compound & system & method & remark & (+1/0) charge transition level above the VBM of amorphous HfO2 [eV] \\
\hline
O vacancy with added H near the amorphous HfO2/amorphous SiO2 interface & z = 1.2 Å into amorphous HfO2, with z = 0 at interface 1 & HISS & one site in one model; a metastable level in HSE06; the same calculation in HSE06 missed its lab check & 5.26 \\